Computed values

At the HSE06 ΔSCF on r2SCAN+rVV10 geometries level, an O atom (bonded to H and O, and to Hf of the surface; donating an H bond to O) of intact adsorbed H2O2 on bare m-HfO2(-111) surface (adsorbate coverage of 0.76 per nm²) (remark: not checked against measurements; at best metastable, as a reacted form is lower; less sure, as electrons probably drifted into a level that the hole pulls down) shows a shift in oxygen 1s binding energy from that of oxygen bonded to hydrogen and oxygen in H2O2 vapor of -2.55 eV. At the HSE06 ΔSCF level, an O atom (bonded to 1 H at 0.99 Å, 1 Zn at 2.17 Å, 1 In at 2.18 Å and 1 Hf at 2.28 Å; bonded to the added H; 0.5 Å into the amorphous In3GaZn2O8 from the interface) at an O vacancy with added 2 H (charge +2; 0.4 Å into the amorphous In3GaZn2O8 from the interface) in a stack of amorphous In3GaZn2O8 with an amorphous HfO2 overlayer (remark: atoms' shifts narrowly missed their lab check; one small model of the interface) shows an O 1s core-level shift relative to the same atom in the defect-free structure of 2.39 eV. At the HSE06 ΔSCF on r2SCAN geometries level, an O atom (of a hydroxyl; neighbours Zn at 1.94 Å (which has 4 O), Zn at 2.04 Å (4 O), Zn at 2.14 Å (4 O); H at 0.971 Å; 0.97 Å from the defect) at an O vacancy holding two H (charge +2; as one H on metal and a hydroxyl; the missing O was bonded to 1 Ga and 3 Zn; nearest metals Ga at 1.7 Å, Zn at 2.1 Å, Zn at 2.3 Å, Zn at 2.9 Å and Ga at 3.4 Å) in amorphous Ga-Zn oxide (Ga:Zn = 1:2) (remark: a learned potential made the glass; without the cell's charged background, about 0.2 eV higher per unit of positive charge) shows an O 1s core-level shift (CLS) from the mean O binding energy in the pristine film of 2.15 eV. According to LAK ΔSCF on r2SCAN geometries, the O atom (of those within 4 Å) whose 1s level changes most at an O vacancy holding one H (charge -1; with two electrons trapped on metals) in amorphous In-Ga-Zn oxide (In:Ga:Zn = 4:1:1) (remark: not checked against measurements; a learned potential made the glass; without the cell's charged background, about 0.2 eV higher per unit of positive charge; most sites may ionize in a larger cell; some sites aren't minima in HSE06; some sites include a lasting rearrangement of the glass; most sites are probably less stable than at charge +1) has an O 1s core-level shift (CLS) averaged over the 3 sites with 4 In as bonded neighbours and referenced to the mean O binding energy in the defect-free film of -0.35 eV. At the r2SCAN ΔSCF on HSE06 geometries level, an O atom (bonded to 3 Hf at 2.06 to 2.11 Å; 3.9 Å from the defect's centre; 2.1 Å into the amorphous HfO2 from the interface) at interstitial H (charge +1; 5.8 Å into the amorphous HfO2 from the interface) in a stack of amorphous HfO2 on amorphous SiO2 (remark: atoms' shifts narrowly missed their lab check; one small model of the interface) shows an O 1s core-level shift relative to the same atom in the defect-free structure of 0.00 eV. At the HSE06 ΔSCF on r2SCAN geometries level, an O atom (neighbours Ga at 1.83 Å (which has 4 O), Ga at 1.92 Å (4 O), Ga at 1.96 Å (5 O), Zn at 2.39 Å (5 O); 3.71 Å from the defect) at an O vacancy (charge +2; the missing O was bonded to 3 Ga; nearest metals Ga at 1.9 Å, Ga at 2.6 Å, Ga at 2.8 Å, Ga at 3.0 Å and Ga at 3.0 Å) in a-Ga-Zn-O (cation ratio Ga:Zn = 5:1) (remark: not checked against measurements; a learned potential made the glass; includes a lasting rearrangement of the glass; without the cell's charged background, about 0.2 eV higher per unit of positive charge) shows an O 1s core-level shift (CLS) from the mean O binding energy in the pristine film of 0.46 eV. At the r2SCAN ΔSCF on r2SCAN+rVV10 geometries level, an O atom (bonded to H and C, and to Si of the surface) of intact adsorbed MeOH on clean Si(111)-(2×2) adatom–rest-atom surface (adsorbate coverage of 0.65 per nm²) (remark: not checked against measurements; the real surface's full reconstruction is left out; less sure, as electrons probably drifted into a level that the hole pulls down) shows an O 1s core-level shift (CLS) with respect to O bonded to H and C in gas-phase MeOH of 0.81 eV and a final-state (screening) part of the O 1s shift (relative to O bonded to H and C in gaseous MeOH) of -3.02 eV. At the HSE06 ΔSCF on r2SCAN geometries level, C on O's site next to Ti on Zr's site in monoclinic ZrO2 in P21/c (charge +2, on the O site with 3 Zr at 2.05 to 2.16 Å, atom: O with 1 C at 1.49 Å, 2 Zr at 2.21 to 2.22 Å and 1 Ti at 2.34 Å, 1.5 Å from the defect) (remark: such values missed their lab check) shows an O 1s XPS chemical shift vs. the equivalent site in the defect-free crystal of 1.80 eV and an O 1s core-level shift with respect to the site-averaged pristine bulk value of 1.55 eV.